First-principles data

At the r2SCAN meta-GGA level, the Σ3 (111)[1-10] symmetric tilt grain boundary in fcc Rh (pulled along its normal at 0 K with the lateral lattice held, 12-site bicrystal 2.7 Å across at its narrowest with boundaries 13 Å apart, 450 eV cutoff, strain counted from the clean bicrystal's length) shows a distance between the Rh-Rh neighbours that the load stretches most (at the highest stress) of 3.02 Å, a radius of the largest void, to the nearest nucleus (at the highest stress) of 2.0 Å and a largest lateral slip between neighbouring atoms (at the highest stress) of 0.0 Å.